Calculated properties

compound, system, functional, remark, result
reaction Ir(hfac)(CO)2* → Ir(hfac)(CO)* + CO* on Ir(211) precovered with 7.7 NH per nm², "1.82 nm² cell, hfac: hexafluoroacetylacetonate", r2SCAN+rVV10//rev-vdW-DF2, the same calculation in rev-vdW-DF2 missed its lab check on clean surfaces' barriers; an adsorbed state may be short-lived; it may split as it lands; the top lies below the separated reactants or products, "intrinsic activation energy of the surface step, from the adsorbed reactant -0.05 eV"
dissociation of adsorbed RuF₅ into adsorbed RuF₄ and F on Zn-precovered Ru(0001) (15.7 Zn atoms per nm²), periodic surface cell of 1.02 square nanometres, optB88-vdW//rev-vdW-DF2, the same calculation in rev-vdW-DF2 missed its lab check on clean surfaces' barriers; an adsorbed state may be short-lived; it may split as it lands, "intrinsic activation energy of the surface step, from the adsorbed reactant 0.18 eV"
CH₃OH* dissociation to CH₂OH* and H* on Rh(211) with 1.7 preadsorbed methylcyclopentadienyl groups per nm², periodic surface cell of 1.78 square nanometres, rev-vdW-DF2, this method missed its lab check on clean surfaces' barriers; the layer has a lower arrangement that the search missed, "intrinsic activation energy of the surface step, from the adsorbed reactant 0.54 eV; Ea of the reverse step, with the products adsorbed apart as the reference 0.89 eV"